r2SCAN meta-GGA run on BiCuO3 (Pnma) finished: electric field gradient Vzz at Bi = -30.8 ×10²¹ V/m², ηQ(Bi) = 0.05, Bi NQCC (absolute value) = 314 MHz, highest nuclear quadrupole resonance frequency of bismuth = 52.3 MHz, electric field gradient Vzz at Cu = -9.52 ×10²¹ V/m², ηQ(Cu) = 0.56